DFT results

| crystal | symmetry | case | method | remark | result | experimental value |
|---|---|---|---|---|---|---|
| zirconium triselenide | P2_1/m, monoclinic | -1.5% biaxial strain in the (001) plane | HSE03+SOC | - | computed E_gap 0.56 eV | unstrained ZrSe3 (ZrSe3 type, P21/m): optical gap = 1.2 eV (optical absorption) |
| ZrSnO4 | Cmmm | at 4 GPa | QSGW | - | computed smallest direct gap 5.307 eV | - |
| Ga5P3Se3 | Pmm2, orthorhombic | - | DFT-PBEsol | - | ΔHf -0.47 eV per atom | - |
| La4SeO3 | Pm-3m | - | HSEsol | - | near-Fermi-level density of states (DOS, window half-width ≈ 0.4 eV) 0.396 states/eV per atom | - |
| FeCu4S4 | I-42m, tetragonal | - | DFT-PBEsol | without LO-TO splitting | maximum zone-center phonon frequency (no LO-TO splitting) 376 cm^-1 | - |
| WMoSiGe3 | Cm, monoclinic | -0.5% uniaxial strain along [100] | HSEsol | - | average volume per atom 14.2 Å³ per atom | - |
| strontium thioaluminate | I422, tetragonal | +1.6% biaxial strain in the (110) plane, other dimensions held | hybrid DFT (HSE06) | - | computed E_gap 4.83 eV | - |
| K5LiO2Po | P4/mmm, tetragonal | - | DFT-PBEsol | doubtful | static dielectric constant κ 8.0 | - |
| CsKO2 | C2/c, monoclinic | - | DFT (r2SCAN) | - | lattice constant a 7.218 angstrom; unit-cell parameter b 7.383 angstrom; c-axis length 6.942 angstrom; D_calc 3.716 g/cm^3; nearest-neighbor distance averaged over all atoms 2.117 angstrom; angle between the a and c axes of the conventional cell 99.77 ° | - |
| Rb5NaS2Te | P4/mmm | - | DFT (LDA) | - | harmonic mean of the directional hole effective masses 2.029 mₑ | - |
| Ba2LuWO6 | C2/m, monoclinic | - | DFT (r2SCAN) | - | ΔHf -3.14 eV per atom | - |
| SnSc4S7 | P-3m1, trigonal | - | DFT (LDA) | - | lowest Γ-point phonon frequency excluding acoustic modes (imaginary reported as negative) 22.68 cm^-1 | - |